Calculated properties

Calculations on HgZn2S3 (P63mc) with MACE-MPA-0 (machine-learned potential) yield a second-order elastic constant C44 of 19.21 GPa.
Calculations on ordered Cd₀.₅Zn₀.₅S (P3m1, trigonal) (uniaxial strain ∥ [0001]: -3.6%, transverse dimensions constant) with LDA yield an E(ε) − E(0) of 11.56 meV/atom and a tension-positive uniaxial stress of -4.838 GPa.
With rev-vdW-DF2, we obtain for SeTe₃TiW (P3m1, trigonal) (under 2 GPa) a volume of 24 A^3/atom.
Calculations on ordered Sn₀.₇₅Ge₀.₂₅O₂ (Immm, orthorhombic) with vdW-DF-C09 yield an average electron effective mass of 0.17 m_0.
Calculations on MnOTe (Imm2) with GGA-PBEsol yield a volume of 19 A^3/atom.
Calculations on FeO₅SrTa (C2/c, monoclinic) with r²SCAN yield a largest local magnetic moment (spin contribution) of 4.010 μB.
Calculations on α-iron(II) sulphate (+1.2% strain applied along the [100] axis) with LDA+U yield a largest local magnetic moment (spin contribution) of 3.798 μB. As measured, unstrained FeSO4 (CrVO4 type, Cmcm) has an ordered moment of 4.1 μB (for Fe).
With LDA, we obtain for Mo₂NbReS₈ (P6̄m2, hexagonal) a DOS near EF (about ±0.4 eV) of 0.408 states/eV per atom and a largest local magnetic moment (spin contribution) of 0.003 μB.